DFT results

crystal	space group	system	method	calculated band gap [eV]
Al4As3InSb2	C2, No. 5	-	HSEsol	1.74
Sc6SiSn2(10-10)	P-62m, No. 189	13.3 Å film	HSE06 hybrid DFT	0.00